a ferroelectric Pca2_1 Hf₀.₅Zr₀.₅O₂(001) film sandwiched between W(110) electrodes under short-circuit conditions (8 cation planes thick, ordered alloy, bcc W strained to fit the film, single domain, polarization counted from cubic fluorite, with Ga in place of all the outermost cations and 1/2 O removed for each outermost cation at its top interface, polarized away from the top interface, planes counted from the interface that the polarization points away from) was studied in r²SCAN+rVV10 (remark: not checked against measurements; an interface reacted), where its mean Bader charge per cation in cation plane 7 equals 2.67 e and its mean Bader charge per cation in cation plane 8 equals 2.33 e.